* tetragonal LiPuN2 (space group No. 141): r2SCAN permittivity at 633 nm (ε1) 6.6, permittivity at 633 nm (ε2) 4.5
* tetragonal BaScMgSn2 (space group No. 119): r2SCAN permittivity at 633 nm (ε1) 7.0, permittivity at 633 nm (ε2) 16